Calculated properties

C dangling bond back-bonded to three Si atoms near the interface of SiO2 on the polar (0001) and (000-1) faces of 4H-SiC, 0.8 Å into the 4H-SiC from interface 2, the C face, (000-1), of 4H-SiC against SiO2, total charge 0, reaction: C-H + HCl → C-Cl + H2 by HSE06 + transition-state theory with a kT/h prefactor (remark: one path at one site in one model; the reactants have a lower arrangement; not checked against measurements) -> log₁₀ of the forward reaction rate (s⁻¹) including zero-point energy at 125 °C -61.1, log₁₀ of the forward reaction rate (s⁻¹) including zero-point energy at 400 °C -30.6
near-interface O dangling bond backed by a single Si, SiO2 on Si0.5Ge0.5(001) strained to Si, 5.3 Å into the amorphous SiO2 from interface 1, total charge 0, reaction: O-H → bare O + H on a nearby anion by HISS + transition-state theory with a kT/h prefactor (remark: one path at one site in one model; not checked against measurements) -> log₁₀ of the forward reaction rate (s⁻¹) including zero-point energy at 125 °C -25.0, log₁₀ of the forward reaction rate (s⁻¹) including zero-point energy at 400 °C -9.3, base-10 logarithm of the reverse rate constant (s⁻¹) including zero-point energy at 125 °C 7.5, base-10 logarithm of the reverse rate constant (s⁻¹) including zero-point energy at 400 °C 9.9
Si dangling-bond centre with three Si neighbours near the interface of SiO2 and Si0.75Ge0.25(001) strained to Si, 0.8 Å into the Si0.75Ge0.25 from interface 2, total charge 0, reaction: Si-H + NH3 → Si-NH2 + H2 by r2SCAN+rVV10 + transition-state theory with a kT/h prefactor (remark: one path at one site in one model; not checked against measurements) -> log₁₀ of the forward reaction rate (s⁻¹) including zero-point energy at 125 °C 2.0, log₁₀ of the forward reaction rate (s⁻¹) including zero-point energy at 400 °C 6.7, base-10 logarithm of the reverse rate constant (s⁻¹) including zero-point energy at 125 °C 1.1, base-10 logarithm of the reverse rate constant (s⁻¹) including zero-point energy at 400 °C 6.2
near-interface Si dangling bond with two O and one Si back-bonds at SiO2 on Si(001) (model 2), 0.9 Å into the amorphous SiO2 from interface 1, total charge 0, reaction: Si-F + H2O → Si-OH + HF by r2SCAN+rVV10 + transition-state theory with a kT/h prefactor (remark: one path at one site in one model; not checked against measurements) -> log₁₀ of the forward reaction rate (s⁻¹) including zero-point energy at 125 °C -3.1, log₁₀ of the forward reaction rate (s⁻¹) including zero-point energy at 400 °C 3.7